{"formula": "TiZrN2", "sg": "P4/mmm", "case": "neutral O interstitial, 32-atom cell", "xc": "r2SCAN meta-GGA", "greatest distance moved by any host atom [angstrom]": 0.563}
{"formula": "PdCo3Si8", "sg": "Cmmm", "case": "neutral N in an interstitial position, 24-atom supercell", "xc": "DFT-LDA", "greatest distance moved by any host atom [angstrom]": 0.512}
{"formula": "YAl2N3", "sg": "Cmc21", "case": "neutral Li in an interstitial position, 36-atom supercell", "xc": "DFT (PBEsol)", "greatest distance moved by any host atom [angstrom]": 0.201}
{"formula": "Sn2SSe3", "sg": "Pm", "case": "neutral interstitial Se, 24-atom supercell", "xc": "PBE+D3(BJ)", "greatest distance moved by any host atom [angstrom]": 0.606}
{"formula": "MoGeSi", "sg": "I4mm", "case": "neutral O in an interstitial position, 27-atom supercell", "xc": "DFT (PBEsol)", "greatest distance moved by any host atom [angstrom]": 0.221}
{"formula": "TiSnS3Se", "sg": "P3m1", "case": "neutral interstitial Sn, 24-atom supercell", "xc": "PBE+D3(BJ)", "remark": "doubtful: the cells may differ in a second way, such as a distortion that only some of them made, so their differences needn't come from the stated change", "greatest distance moved by any host atom [angstrom]": 1.227}
{"formula": "NaCuO", "sg": "I4/mmm", "case": "neutral O vacancy, 36-atom supercell", "xc": "DFT (PBEsol)", "greatest distance moved by any host atom [angstrom]": 0.157}
{"formula": "InGaN2", "sg": "Cm", "case": "neutral interstitial Ga, 36-atom supercell", "xc": "r2SCAN meta-GGA", "greatest distance moved by any host atom [angstrom]": 0.243}
{"formula": "GaB2As3", "sg": "P3m1", "case": "neutral H in an interstitial position, 24-atom supercell", "xc": "DFT (PBEsol)", "greatest distance moved by any host atom [angstrom]": 0.423}
{"formula": "fcc Ir", "sg": "Fm-3m", "case": "neutral H in an interstitial position, 27-atom supercell", "xc": "DFT (PBE)", "greatest distance moved by any host atom [angstrom]": 0.045}
{"formula": "Nb5Se4", "sg": "I4/m", "case": "neutral Nb interstitial, 27-atom cell", "xc": "DFT (PBEsol)", "greatest distance moved by any host atom [angstrom]": 0.262}
{"formula": "BaFe2Se3", "sg": "Cmcm", "case": "neutral Ba vacancy, 24-atom supercell", "xc": "DFT-LDA", "greatest distance moved by any host atom [angstrom]": 0.114}
{"formula": "Bi2Sb2Se3Te3", "sg": "Cm", "case": "neutral Te interstitial, 30-atom cell", "xc": "PBE+D3(BJ)", "greatest distance moved by any host atom [angstrom]": 1.077}
{"formula": "hexagonal close-packed Li", "case": "neutral interstitial Li, 48-atom supercell", "xc": "DFT (PBE)", "greatest distance moved by any host atom [angstrom]": 0.453}
{"formula": "Sc2BC2", "sg": "I4/mmm", "case": "neutral He in an interstitial position, 25-atom supercell", "xc": "r2SCAN meta-GGA", "greatest distance moved by any host atom [angstrom]": 0.147}
{"formula": "Si2CGe", "sg": "R3m", "case": "neutral Si vacancy (4-fold site), 28-atom supercell", "xc": "r2SCAN meta-GGA", "greatest distance moved by any host atom [angstrom]": 0.431}
{"formula": "SiO2", "sg": "C2221", "case": "neutral F in an interstitial position, 36-atom supercell", "xc": "DFT-LDA", "greatest distance moved by any host atom [angstrom]": 0.586}
{"formula": "Cu2InGaO4", "sg": "Pmma", "case": "neutral Li in an interstitial position, 32-atom supercell", "xc": "r2SCAN meta-GGA", "greatest distance moved by any host atom [angstrom]": 0.506}
{"formula": "GeSi3O8", "sg": "C2", "case": "neutral O interstitial, 24-atom cell", "xc": "DFT (PBE)", "greatest distance moved by any host atom [angstrom]": 0.828}
{"formula": "GeSb2Te4", "sg": "R3m", "case": "neutral interstitial Te, 28-atom supercell", "xc": "rev-vdW-DF2", "greatest distance moved by any host atom [angstrom]": 1.095}
{"formula": "Mg4GeSiO8", "sg": "P3m1", "case": "neutral Ge interstitial, 28-atom cell", "xc": "DFT (PBEsol)", "greatest distance moved by any host atom [angstrom]": 0.354}
{"formula": "Bi3SbTe6", "sg": "Cm", "case": "neutral interstitial Te, 30-atom supercell", "xc": "r²SCAN+D3(BJ)", "greatest distance moved by any host atom [angstrom]": 1.116}
{"formula": "TiTaCN", "sg": "R3m", "case": "neutral C interstitial, 28-atom cell", "xc": "r2SCAN meta-GGA", "greatest distance moved by any host atom [angstrom]": 0.382}
{"formula": "Zr2SeTe3", "sg": "P3m1", "case": "neutral interstitial Se, 24-atom supercell", "xc": "PBE+D3(BJ)", "greatest distance moved by any host atom [angstrom]": 1.229}